{"compound": "MgPd2Cu", "space_group": "Fm-3m", "method": "HSE06 hybrid DFT", "DOS near E_F (about ±0.2 eV) [states/eV per atom]": 0.129}
{"compound": "In4NP3", "space_group": "R3m", "system": "+1% biaxial strain in the (0001) plane", "method": "HSEsol", "remark": "doubtful: the average over energy may be far from the value at the Fermi level itself, and can even change the other way", "DOS near E_F (about ±0.2 eV) [states/eV per atom]": 0.031}
{"compound": "TiNb2N", "space_group": "P4/nmm", "system": "at the lattice parameters of HfNb2N", "method": "r2SCAN+SOC", "DOS near E_F (about ±0.2 eV) [states/eV per atom]": 0.677}
{"compound": "Rb2TlPO4", "space_group": "I-42m", "method": "SevenNet-l3i5+D3(BJ) (machine-learned potential)", "remark": "without LO-TO splitting", "ω_max(Γ) [1/cm]": 931}